Simulation summary

[r²SCAN+rVV10] ScAl3(100) on top of TiAlN2(110) [rock salt (100)], fit 3: work of separation = 2.25 J/m², shortest distance across = 2.26 Å, contact potential = 1.39 eV
[r²SCAN+rVV10] CoSn(0001) on top of Ru(0001): work of separation = 5.28 J/m², shortest distance across = 2.54 Å, contact potential = -0.386 eV
[r²SCAN+rVV10 with HSE06 band edges] BaF2(110)/Ba3SiO5(112) junction: valence offset (film less substrate) = -3.95 eV, conduction offset (film less substrate) = -0.0505 eV
[r²SCAN+rVV10] CaHCl(001) on top of BiOI(001): work of separation = 0.316 J/m², shortest distance across = 3.68 Å, interface dipole = 0.365 eV